Simulation summary

Task: estimate the SevenNet-0 (machine-learned potential) result for Ge1 Si2 (P-3m1, trigonal) (biaxially strained by +2% in the (0001) plane, cell otherwise fixed).
Answer: strain-induced change in total energy 9.301 meV/atom and half-trace of the in-plane stress tensor (compression negative) 3.326 GPa